DFT results

MgO(100) with each replaced O exchanged for 2 F, 2.8 per nm², starting from the bare surface, recoil ejection of MgF from the surface, kick along the outward normal to the group MgF as a whole with ligands that it shared with its neighbours, which has 3 Mg-F and 1 F-Mg bonds to the surface and whose Mg is outermost, 1.41 nm² cell at 0 K, one trajectory after a recoil of 15.66 eV by r²SCAN molecular dynamics → magnetization integrated over the atomic spheres of the MgF at 6.51 fs 0.00 Bohr magnetons, magnetization integrated over the atomic spheres of the MgF at 13.23 fs 0.00 Bohr magnetons, magnetization integrated over the atomic spheres of the MgF at 20.01 fs 0.00 Bohr magnetons, magnetization integrated over the atomic spheres of the MgF at 26.69 fs 0.00 Bohr magnetons, magnetization integrated over the atomic spheres of the MgF at 35.38 fs 0.00 Bohr magnetons, magnetization integrated over the atomic spheres of the MgF at 44.93 fs 0.00 Bohr magnetons
chlorine-passivated (2×1) reconstruction of the germanium (001) surface, outside the reaction site, reaction SiHCl3(g) → SiCl3* + H* (dissociative adsorption) at the two atoms of one dimer (bare Ge and bare Ge), slab model with a 2.56 nm² lateral cell by HSE06-D3(BJ)//r²SCAN+rVV10 with a ωB97M-V cluster correction (remark: not checked against measurements) → precursor-state adsorption energy before reaction (negative = bound) -0.81 eV, product energy referenced to the separated reactants -1.69 eV
amorphous Ga-Zn oxide (Ga:Zn = 1:2), O atom (neighbours Ga at 1.83 Å (which has 4 O), Zn at 1.95 Å (4 O), Zn at 1.96 Å (4 O), Zn at 2.38 Å (4 O); 2.55 Å from the defect) at interstitial H (charge -1; as H on metal; nearest metals Zn at 1.7 Å, Zn at 1.8 Å, Zn at 1.9 Å, Zn at 2.6 Å and Zn at 3.3 Å) by LAK on r²SCAN geometries (remark: such values missed their lab check; a learned potential made the glass; usually not the lowest form at this charge) → ¹⁷O C_Q -3.62 MHz, EFG tensor asymmetry 0.53
zinc oxide, pair made of Zn-site In and Zn-site Li, charge 0, atom: O with 2 Zn at 1.96 Å, 1 Li at 2.00 Å and 1 In at 2.02 Å, 2.0 Å from the defect by r²SCAN ΔSCF (remark: such values missed their lab check) → binding-energy shift of the O 1s photoemission peak from its position in the defect-free material -0.10 eV, initial-state contribution to the O 1s core-level shift relative to the perfect crystal -0.11 eV, core-hole screening component of the oxygen 1s XPS chemical shift vs. the defect-free crystal 0.01 eV